Simulation summary

We ran PET-OMat-S (machine-learned potential) on TaNbI8 [P422] (remark: doubtful: it relaxed to a cell whose proportions differ from the given one's by over 8%) and found that its V/N is 54.3 Å³ per atom.